Calculated properties

Compound & System & Theory & Remark & Result \\
\hline
amorphous SiO2 with 4.1 OH per nm² & (tert-butyl)phosphine adsorbed, 1.45 nm² cell, gas at 10 Pa & transition-state theory on HSE06-D3(BJ)//r2SCAN+rVV10 & not checked against measurements; one patch of a glass that a learned potential made; the slab has a lower form & lg θ$_{eq}$ for molecular adsorption at 250 °C, with no reactions considered -4.0 \\
bare Ru(0001) & tetrakis(tert-butoxo)hafnium adsorbed on a full inhibitor layer of butanal (bound by butanal → C4H7O* + ½ H2; 3.8 per nm²), 1.57 nm² cell, gas at 10 Pa & transition-state theory on rev-vdW-DF2//r2SCAN+rVV10 & not checked against measurements; with estimated vibrations & lg θ$_{eq}$ for molecular adsorption at 250 °C, with no reactions considered -9.1 \\
clean tungsten (110) surface & methoxo(methyl)bis(methylcyclopentadienyl)hafnium adsorbed on a full inhibitor layer of bis(dimethylamino)dimethylsilane (bound by SiMe2(NMe2)2 → SiC4H12N* + C2H6N*; 1.3 per nm²), supercell area 1.48 nm², p$_{gas}$ = 10 Pa & transition-state theory on rev-vdW-DF2//r2SCAN+rVV10 & not checked against measurements; with estimated vibrations & lg θ$_{eq}$ for molecular adsorption at 250 °C, with no reactions considered -9.3 \\
β-Si$_{3}$N$_{4}$(0001) with 6.0 OH/nm² and 6.0 NH/nm² & tetraisopropoxohafnium adsorbed, supercell area 1.50 nm², p$_{gas}$ = 10 Pa & transition-state theory on ωB97M-V//r2SCAN+rVV10 & not checked against measurements; the slab has a lower form & lg θ$_{eq}$ for molecular adsorption at 250 °C, with no reactions considered -1.0 \\
amorphous Al2O3 with 7.2 OH per nm² & MoCl5 adsorbed on a full inhibitor layer of acetic acid (bound by AcOH + OH* → C2H3O2* + H2O; 5.4 per nm²), 1.11 nm² cell, gas at 10 Pa & transition-state theory on HSE06-D3(BJ)//r2SCAN+rVV10 & not checked against measurements; one patch of a glass that a learned potential made; the reference layer relaxed to a lower form; the slab has a lower form; with estimated vibrations & lg θ$_{eq}$ for molecular adsorption at 400 °C, with no reactions considered -6.9 \\